Calculated properties

- tetragonal SrCuO2, element: Cu: PBEsol+U+V average Hubbard interaction ⟨U⟩ by the linear-response (LR) method 9.81 eV, metal–ligand Hubbard ⟨V⟩ (LR) 1.25 eV, d-state share of the valence band edge calculated with PBEsol+U+V 4 %
- SrLa2Cu6 (P6/mmm, hexagonal): DFT (r2SCAN) net magnetic moment μ 0.00 μ_B/atom
- Be8Cd7SnGe16P32 (I-4, tetragonal), treated as non-magnetic: r2SCANh mass per unit volume 4.10 g/cm³
- HfZrRu2 (Fm-3m), (110) surface: DFT (r2SCAN) surface formation energy 2.39 J/m2